- h-BN, boron antisite on the nitrogen site, expt. lattice, charge state -1, total spin 1/2, point group ≈ C3v: hybrid DFT (HSE06) N↑ − N↓ summed over all B atoms 0.83 electrons, N↑ − N↓ summed over all N atoms 0.17 electrons